First-principles data

Y2FeRh3 (P63/mmc) by r2SCAN -> maximum atomic magnetic moment μ$_{max}$ 3.21 μB, spontaneous magnetization 0.00 T, modulus of the electron spin polarization P(E$_{F}$) 0.0 %, magnetic energy difference ΔE = E$_{other}$ − E$_{FM}$ (lowest-energy other order) -36 meV per magnetic atom
intermetallic Au$_{7}$Cd(10-10) (P-6m2) by r2SCAN -> surface energy σ 0.8 J/m2